First-principles data

- NaPb<sub>3</sub> (Pm-3m), r2SCAN structure: HSE06 hybrid DFT Sharvin conductance per unit area through the (001) plane 0.693 ×10¹⁵ S/m², Sharvin conductance per unit area through the (110) plane 0.749 ×10¹⁵ S/m², Sharvin conductance per unit area through the (111) plane 0.761 ×10¹⁵ S/m²
- CaPb<sub>3</sub> (Pm-3m), r2SCAN structure: DFT (PBEsol) (remark: the lattice has imaginary phonons at 295 K in one or more functionals) Sharvin conductance per unit area through the (001) plane 0.330 ×10¹⁵ S/m², Sharvin conductance per unit area through the (110) plane 0.346 ×10¹⁵ S/m², Sharvin conductance per unit area through the (111) plane 0.346 ×10¹⁵ S/m²
- NaAlGe (P4/nmm), r2SCAN structure: DFT (PBEsol) Sharvin conductance per unit area through the (001) plane 0.0286 ×10¹⁵ S/m², Sharvin conductance per unit area through the (100) plane 0.144 ×10¹⁵ S/m², Sharvin conductance per unit area through the (110) plane 0.157 ×10¹⁵ S/m², Sharvin conductance per unit area through the (101) plane 0.127 ×10¹⁵ S/m², Sharvin conductance per unit area through the (111) plane 0.146 ×10¹⁵ S/m²
- HfMoSi (Pnma), r2SCAN structure, axes b < a < c: DFT (PBEsol) Sharvin conductance per unit area through the (001) plane 0.369 ×10¹⁵ S/m², Sharvin conductance per unit area through the (100) plane 0.385 ×10¹⁵ S/m², Sharvin conductance per unit area through the (010) plane 0.341 ×10¹⁵ S/m², Sharvin conductance per unit area through the (110) plane 0.360 ×10¹⁵ S/m², Sharvin conductance per unit area through the (101) plane 0.376 ×10¹⁵ S/m², Sharvin conductance per unit area through the (011) plane 0.342 ×10¹⁵ S/m²
- CaRu<sub>2</sub>Ge<sub>2</sub> (I4/mmm), r2SCAN structure: r2SCAN with spin–orbit coupling Sharvin conductance per unit area through the (001) plane 0.185 ×10¹⁵ S/m², Sharvin conductance per unit area through the (100) plane 0.351 ×10¹⁵ S/m², Sharvin conductance per unit area through the (110) plane 0.341 ×10¹⁵ S/m², Sharvin conductance per unit area through the (101) plane 0.342 ×10¹⁵ S/m², Sharvin conductance per unit area through the (111) plane 0.339 ×10¹⁵ S/m²
- ScRh<sub>3</sub>Si<sub>7</sub> (R-3c), r2SCAN structure: r2SCAN with spin–orbit coupling Sharvin conductance per unit area through the (0001) plane 0.0768 ×10¹⁵ S/m², Sharvin conductance per unit area through the (10-10) plane 0.135 ×10¹⁵ S/m², Sharvin conductance per unit area through the (11-20) plane 0.133 ×10¹⁵ S/m², Sharvin conductance per unit area through the (10-11) plane 0.132 ×10¹⁵ S/m²
- ZrIrSi (Pnma), r2SCAN structure, axes b < a < c: LAK Sharvin conductance per unit area through the (001) plane 0.425 ×10¹⁵ S/m², Sharvin conductance per unit area through the (100) plane 0.334 ×10¹⁵ S/m², Sharvin conductance per unit area through the (010) plane 0.429 ×10¹⁵ S/m², Sharvin conductance per unit area through the (110) plane 0.391 ×10¹⁵ S/m², Sharvin conductance per unit area through the (101) plane 0.402 ×10¹⁵ S/m², Sharvin conductance per unit area through the (011) plane 0.438 ×10¹⁵ S/m²
- tr6-CaSi<sub>2</sub>: LAK (remark: not checked against measurements) Sharvin conductance per unit area through the (0001) plane 0.0888 ×10¹⁵ S/m², Sharvin conductance per unit area through the (10-10) plane 0.157 ×10¹⁵ S/m², Sharvin conductance per unit area through the (11-20) plane 0.157 ×10¹⁵ S/m², Sharvin conductance per unit area through the (10-11) plane 0.158 ×10¹⁵ S/m², average Sharvin conductance per unit area over all plane orientations 0.144 ×10¹⁵ S/m²